crystal, space group, system, method, remark, specific surface energy [J/m²]
NiRuTa2Si2, "R3m, #160", "(11-20) facet, film 6.1 angstroms in thickness", MACE-MPA-0 (machine-learned potential), -, 2.1
Zn4PtHf5, "P4/mmm, #123", "(101) facet, film 6.5 angstroms in thickness", DFT-HSE06, doubtful: it includes the strain energy of another functional's geometry, 1.8